Calculations on corundum-type Ti2O3 (R-3c) with r²SCAN yield a density of states within about 0.4 eV of the Fermi energy of 0.533 states/eV per atom.

With DFT-LDA, we obtain for the (010) ZrO2 surface (C2/m) (16.3 Å slab) an E_vac − E_CBM of 3.15 eV. In the lab, ZrO2 (phase not stated) shows an electron affinity of 2.5 eV.